Computed values

Formula	Space group	Case	Theory	Remark	Result
CaO2Rb2	#72	-	at 0 K, the Pockels tensor	-	largest linear electro-optic coefficient at constant strain 0.00 pm/V; highest ratio of constant-strain n³r to relative permittivity along the field 0.00 pm/V; clamped Pockels figure of merit n³r maximised over direction 0.0 pm/V
Al2Ga2Sr	#139	-	r2SCAN meta-GGA	-	solar absorption efficiency of a flat surface 42 %; localized surface plasmon resonance quality factor −ε_1/ε_2 at 250 nm 1.47; reflectance R at λ = 250 nm 70 %; T_vis (daylight, 10 nm thick film) 13 %; polarised reflectance contrast ΔR at 250 nm 0 points
ZnPt(CN)4	P42/mcm	-	r2SCAN meta-GGA	-	calculated E_gap 4.5 eV
Mg2P2Se6	#148	-	HSE06+D3	-	E_form -0.7 eV per atom
RbNaZn2P2	Pmma	-	r2SCAN meta-GGA	without LO-TO splitting	highest phonon wavenumber at q = 0 (without LO–TO splitting) 358 cm-1
monoclinic niobyl phosphate	#14	-	r2SCAN meta-GGA	-	electronic dielectric constant 3.87; lowest optical phonon frequency 54 cm-1; highest zone-centre vibrational frequency including the LO shift 1232 cm-1; dielectric factor 1/ε∞ − 1/ε0 in the Fröhlich coupling 0.219
Ca3LiN4Nb	#2	gap: HSE06, wavelength: 800, thickness: 500	r2SCAN with independent particles and HSE06's gap, where absorption reaches 1 per μm	by direct transitions alone, 0.18 eV above the indirect gap	photon energy at which the absorption coefficient reaches 1 μm⁻¹ 3.32 eV
CaSe2Y	#166	-	r2SCAN meta-GGA	-	density 4.82 g/cm3; E_coh per atom 4.97 eV per atom; DOS at the Fermi level 0.366 per eV per atom